Computed values

At the DFT (PBEsol) level, titanium displaced off-center from the cobalt lattice site in cubic CoSi2 (cobalt disilicide) (space group Fm-3m, No. 225) (remark: not checked against measurements) shows a formation energy above that of the most favorable Ti site, at the Co-rich extreme where the formation energy of a native defect falls to zero of 2.59 eV, a formation energy above that of the most favorable Ti site, at the Si-rich extreme where the formation energy of a native defect falls to zero of 1.73 eV and a formation energy relative to the most stable Ti site, at the midpoint of the chemical potential range of 2.16 eV.

At the B3LYP-D4/C-PCM level, the third intermediate in the aqueous cleavage of the Si-N bond of SiF3-NH2 (a cluster model of silicon nitride) by F⁻ (3 further explicit waters, etchant at 1 mol/L, associative path; at this point: adduct) shows a r(Si–N_leaving) of 1.973 Å, a silicon–oxygen distance in the new bond of 1.750 Å and a ∠(new bond, bond to LG) of 89 °.

According to harmonic transition-state theory on RPBE//rev-vdW-DF2, the reaction Ru(acac)2(CO)2* → Ru(acac)2(CO)* + CO* on Ru(0001) precovered with 1.3 acac per nm² (1.59 nm² cell, acac: acetylacetonate) (remark: may be too fast, as any rise to the separated fragments isn't counted; the reactant is unbound in this method, so this means little) has a log10 of the forward rate coefficient in s⁻¹ at 200 °C of 9.6, a log10 of the forward rate coefficient in s⁻¹ at 300 °C of 10.2 and a log10 of the forward rate coefficient in s⁻¹ at 400 °C of 10.7.

According to hybrid DFT (HSE06), Ir_Hf in monoclinic hafnium(IV) oxide (atoms exchanged with reservoirs of the pure elements) (remark: a hybrid suits this metal reservoir poorly; not checked against measurements) has an E_form (EF at midgap) of 9.94 eV, a stable charge state q at midgap EF of -1 e, a defect formation energy of the +3 charge state for EF at the valence band edge of 7.65 eV, a defect formation energy of the +2 charge state for EF at the valence band edge of 7.71 eV, a defect formation energy of the +1 charge state for EF at the valence band edge of 8.54 eV and a defect formation energy of the 0 charge state for EF at the valence band edge of 10.18 eV.

According to LAK ΔSCF on r2SCAN geometries, an O atom (bonded to 3 Hf at 1.99 to 2.15 Å; 2.6 Å from the defect's centre; 4.1 Å into the monoclinic HfO2(010) from the electrode's outer plane) at interstitial N (2.1 Å into the monoclinic HfO2(010) from the electrode's outer plane) in a stack of monoclinic HfO2(010) between TiN(001) electrodes (remark: atoms' shifts narrowly missed their lab check; one small model of the interface; the stack has a lower, rebuilt form; includes a wider rearrangement of the stack; atoms move off their sites; the shift's zero is unsure by a few tenths of an eV) has a ΔBE(O 1s) vs. the defect-free m-HfO2(010) mean at 3–5.5 Å from the metal of -0.40 eV.

According to DFT (PBEsol), monoclinic BaCuN (space group C2/c, No. 15) (r2SCAN-relaxed structure, b < c < a) (remark: its Fermi surface is small, so slight doping could change this greatly; it has a gap, or nearly one, in some functional, so may be no metal) has a resistivity-mean free path product ρλ in the constant-λ approximation (from the orientationally averaged conductivity) of 640 ×10⁻¹⁶ Ω m².

According to PBEsol (partly with r2SCAN force constants) + T-matrix and Boltzmann transport, H_i in alpha-aluminum(III) oxide (space group R-3c, No. 167) (direction-averaged, q = +1, n_def = 1e20 cm⁻³, carrier-phonon scattering not included) (remark: the same calculation in r2SCAN missed its lab check on dopants that give free carriers; the defect's scattering is probably a little low) has a lattice thermal conductivity at 300 K with defect scattering from force-constant changes only (defect mass neglected) of 33.7 W/(m·K).

At the transition-state theory on r2SCAN+rVV10 with PBEsol's prefactor level, Cu adatom (single) on Cu(100), top layer Cu_3Ru in composition (remark: not checked against measurements; the slab's magnetism may be an artefact; the added element's arrangement is assumed) shows a hop frequency per pathway in the easiest direction at 25 °C of 500 s⁻¹, a hop frequency per pathway in the easiest direction at 100 °C of 47000 s⁻¹, a hop frequency per pathway in the easiest direction at 250 °C of 8.5e+06 s⁻¹ and a hop frequency per pathway in the easiest direction at 400 °C of 1.5e+08 s⁻¹.

At the rev-vdW-DF2 level, the band of the O-C stretch of CH3 bonded to O (mixed with the antisymmetric Si-O stretch of O bonded to two Si; the lower in wavenumber of 2 such; one mode per cell) at the reacting site after the step O-H* + SiPh(OMe)3 → O-SiPh(OMe)2* + MeOH on amorphous SiO2 with a surface OH density of 4.1 nm⁻² (1.5 nm² supercell) (remark: such values missed their lab check in r2SCAN+rVV10; one small patch, and a learned potential made the glass; the product may have lower forms) shows a harmonic vibrational frequency of 1030 1/cm.

According to transition-state theory on RPBE//r2SCAN+rVV10, the ligand transfer F* + SiHCl(CH3)2 → Cl* + SiHF(CH3)2, which hands Cl to a top Al atom (originally bonded to 5 F) on AlF3 (amorphous) (surface unit cell of 1.39 nm²) (remark: r2SCAN+rVV10 missed its lab check on barriers; a higher saddle may lie on the way; one site of one small amorphous model; the barrier may be largely the molecule's release from another site) has a log10 of the pseudo-first-order rate constant in s⁻¹ per free site, from the gas at 1 Torr and 150 °C of -11.8, a log10 of the pseudo-first-order rate constant in s⁻¹ per free site, from the gas at 1 Torr and 250 °C of -9.5, a log10 of the pseudo-first-order rate constant in s⁻¹ per free site, from the gas at 1 Torr and 350 °C of -7.9, a log10 of the unimolecular rate constant in s⁻¹ at 150 °C, adsorbed state to transition state of -1.1, a log10 of the unimolecular rate constant in s⁻¹ at 250 °C, adsorbed state to transition state of 1.5 and a log10 of the unimolecular rate constant in s⁻¹ at 350 °C, adsorbed state to transition state of 3.2.

At the DFT (r2SCAN) level, the 12 O atoms (those within 4 Å of the defect) at interstitial H (charge -1; as H on metal; nearest metals In at 1.9 Å, In at 2.2 Å, Ga at 2.6 Å, Ga at 2.6 Å and Zn at 2.8 Å) in InGaZnO4 in the amorphous state (remark: not checked against measurements; a learned potential made the glass; usually not the lowest form at this charge; without the cell's charged background, about 0.2 eV higher per unit of positive charge) shows a mean O 1s binding energy shift in the initial-state approximation, relative to the same atoms without the defect of -0.12 eV.

According to hybrid DFT (HSE06), a Ga dangling bond (backed by two As and one O) near the interface of Al2O3 on Ga-terminated GaAs(001) (0.5 Å into the GaAs from interface 2, the lower cation-terminated (001) face of GaAs against Al2O3) (remark: one site in one model; this method failed its lab check on Si and SiC) has a (+1/0) charge transition level above the VBM of GaAs of 0.86 eV, an energy from the +1/0 defect transition level up to the GaAs CBM of 0.38 eV, a thermodynamic transition level ε(+1/0) relative to the valence band maximum of amorphous Al2O3 of 3.63 eV, a (+1/0) charge transition level below the CBM of amorphous Al2O3 of 1.81 eV, a (0/-1) charge transition level above the VBM of GaAs of 1.05 eV and an energy from the 0/-1 defect transition level up to the GaAs CBM of 0.20 eV.